Computed values

When a bilayer of α-In2Se3 (fourfold side up) on α-In2Se3 (fourfold side down) midway between AbBcA BaCcB and AbBcA CbAaC stacking (at +2% biaxial strain, sites lettered from the bottom, anions in capitals) is calculated with DFT-LDA (remark: not checked against measurements), the stacking energy with respect to AbBcA BaCcB is 29.27 meV per unit cell and the interlayer spacing d (between the facing atomic planes) is 2.893 Å.
We ran r2SCAN+rVV10 on a bilayer of α-In2Se3-type In2S3 (fourfold side up) on α-In2Se3-type In2S3 (fourfold side down) with its upper layer shifted 5/12 of the cell's long diagonal from AbBcA AcBbA stacking (sites lettered from the bottom, anions in capitals, AbBcA BaCcB is at 1/3) (remark: not checked against measurements; a layer's own planes slip at some shifts, so it may keep its form only by symmetry) and found that its stacking energy with respect to AbBcA BaCcB is 11.16 meV per unit cell, its interlayer spacing d (between the facing atomic planes) is 3.046 Å and its electrostatic potential difference (vacuum above minus vacuum below) is 2.2 mV.